First-principles data

At the LAK on r2SCAN geometries level, an In atom (bonded to 5 O; 3.66 Å from the defect) at an O vacancy (charge 0; the missing O was bonded to 3 In and 1 Ga; nearest metals In at 1.5 Å, In at 2.1 Å, In at 2.4 Å, Ga at 2.8 Å and In at 3.7 Å) in amorphous InGaZnO4 (cooled at 270 K/ps) (remark: such values missed their lab check, which had only other elements; a learned potential made the glass) shows a quadrupole coupling C_Q of ¹¹⁵In of 173 MHz.